{"formula": "gaseous In(NCO)⁻", "case": "doublet, anion of: (isocyanato)indium", "xc": "ωB97X-D3(BJ)", "In–N distance [angstrom]": 2.241}
{"formula": "amorphous Ga2O3", "case": "O atom (neighbours Ga at 1.83 Å (which has 4 O), Ga at 1.92 Å (5 O), Ga at 1.93 Å (4 O)), defect-free, quenched sample 2", "xc": "HSE06 ΔSCF on r2SCAN geometries", "remark": "not checked against measurements; a learned potential made the glass", "O 1s core-level shift (CLS) from the mean O binding energy in the pristine film [eV]": 0.24}
{"formula": "SiH2N(C(CH3)(NCH(CH3)2))(CH(CH3)2) adsorbed on Ni/Si-terminated NiSi(010) (axes b < a < c)", "xc": "rev-vdW-DF2", "q_Bader(ads) [e]": -1.05, "work function change upon adsorption at one adsorbate per 1.73 nm² [eV]": -0.81, "top harmonic vibrational frequency of the adsorbed species [cm^-1]": 3028}
{"formula": "isolated Fe⁰–Ga⁰ atom pair", "case": "lowest electronic state found, head-on collision, by centre-of-mass energy", "xc": "scalar-relativistic PBE0", "remark": "not checked against measurements", "classical turning point at 1 eV [angstrom]": 1.835, "classical turning point at 3 eV [angstrom]": 1.703, "classical turning point at 10 eV [angstrom]": 1.480, "classical turning point at 30 eV [angstrom]": 1.246, "classical turning point at 100 eV [angstrom]": 0.986, "classical turning point at 300 eV [angstrom]": 0.759}
{"formula": "non-crystalline SiO₂ carrying 4.1 Si-CH₃ terminations per nm² of surface", "case": "O atom (in a molecule with no bond to the surface; bonded to P) of intact adsorbed BuPO3H2, coverage 0.69 per nm²", "xc": "HSE06 ΔSCF on r2SCAN+rVV10 geometries", "remark": "its lab check passed, but had no case like this; one small patch, and a learned potential made the glass", "O 1s core-level binding energy (CLBE, from the surface's pre-adsorption vacuum level, aligned to one measured peak) [eV]": 535.37, "XPS chemical shift of O 1s from the substrate component [eV]": -1.91}
{"formula": "bond scission of adsorbed SiHBr that gives SiH* and Br* on molybdenum (321)", "xc": "optB88-vdW//rev-vdW-DF2", "remark": "not checked against measurements", "reaction energy with each species adsorbed separately [eV]": -1.22}
{"formula": "rutile SnO2", "sg": "P42/mnm", "case": "As on O's site", "xc": "DD-RSH-CAM", "remark": "a further charge may be stable; this method missed its lab check", "maximum stable charge state, q_max [e]": 5, "lowest stable charge state q [e]": -1}
{"formula": "the aqueous cleavage of the Si-O bond of Si(OH)3-OB(OH)3⁻ (a cluster model of borosilicate glass) by water (helped by H3PO4)", "case": "3 further explicit waters, etchant at 1 mol/L, associative path", "xc": "ωB97M-V/SMD//B3LYP-D4", "remark": "this method missed its lab check", "ΔG‡ at 25 °C (maximum rise in G from the reactants or any prior minimum) [kJ/mol]": 74.7, "log10 k (Eyring, per bond, k in s⁻¹, 25 °C, 1 M etchant)": -0.3, "log10 of the bimolecular Eyring rate constant per bond (L mol⁻¹ s⁻¹, 25 °C, dilute limit)": 2.8}